DFT results

Within TASK, the Y2Sc2AlN5 (110) surface (No. 12) (slab thickness = 12.1 Å) is found to have a calculated band-gap energy of 1.71 eV.
Within HSE06 hybrid DFT, α-ZrSi (No. 62) is found to have a calculated band-gap energy of 0.00 eV. Measurements on it find a band gap of 0 eV (B27, metallic, no gap).
In_{Sn} (site 1 of 2) in Ta2Sn3Se10 (No. 2) (1 in every 6 substituted) was studied in r2SCAN+D3(BJ), where its substitution energy E_sub equals -0.09 eV.
A 2D slab of ScTeI (No. 156) (thickness of 4 layers) was studied in PET-OMAD-S+D3(BJ) (machine-learned potential), where its cleaving energy equals 0.57 J m-2.
Cd_{Sb} in famatinite Cu3SbS4 (1 in every 4 substituted) was studied in MS1 (remark: doubtful: it includes the strain energy of another functional's geometry), where its substitution energy E_sub equals -0.25 eV.
V_{Au}[0] (site 2 of 2) in AuBiO2 (No. 12) (simulation box of 32 atoms) was studied in vdW-DF-cx, where its calculated largest energy gap near the Fermi level equals 1.230 eV and its calculated gap between the highest occupied and lowest unoccupied levels equals 0.000 eV.
Within r2SCAN+SOC, the (010) surface of Ta3W2Mo3 (Immm) (9.0 Å film) (remark: doubtful) is found to have a near-Fermi-level density of states (DOS, window half-width ≈ 0.2 eV) of 0.576 states/eV per atom.
Pb8Se3Te2S3 (P2/m) was studied in LAK, where its harmonic mean of the directional hole effective masses equals 0.169 m_0 and its median optical transition energy equals 2.978 eV.